DFT results

1. tetragonal ScInN2 (P4mm), V_In^{0} defect (site 1 of 3), 48-atom cell: GGA-PBEsol (remark: doubtful) total spin moment ms of the cell 0.407 μ_B, largest local spin magnetic moment μ_spin 0.059 μ_B
2. triclinic Sr3LaTa2Fe2O12 (P1), F_O defect (site 3 of 12), 8.33% F: HSE total spin moment ms of the cell 8 μ_B, largest local spin magnetic moment μ_spin 3.571 μ_B
3. orthorhombic In2SnMoO8 (Cmmm), Sn_In^{0} defect, 24-atom cell: r²SCAN (remark: doubtful: a missing or small moment may come from starting with too little spin, or none) total spin moment ms of the cell 0.001 μ_B, largest local spin magnetic moment μ_spin 0.001 μ_B
4. rhombohedral Ba2CuO2F (R-3m), V_Ba^{0} defect, 42-atom cell: GGA-PBEsol total spin moment ms of the cell 2 μ_B, largest local spin magnetic moment μ_spin 0.210 μ_B